Calculated properties

Compound & System & Functional & Remark & Shortest bond length C-C [Å] & Longest bond length C-C [Å] & Shortest bond length C-Co [Å] & Longest bond length C-Co [Å] & Height above the adsorbate-free surface's top heavy atom [Å] \\
\hline
bare TiN (100) substrate & C atom (in C11H10Co2O5; bonded to 2 C and 2 Co) of the adsorbed product of the step CCTBA → CO* + C11H10Co2O5* (CCTBA dissociates at its Co-C bond), coverage 0.86 per nm² & r2SCAN+rVV10 & the product may have lower forms & 1.31 & 1.50 & 1.94 & 2.19 & 4.3 \\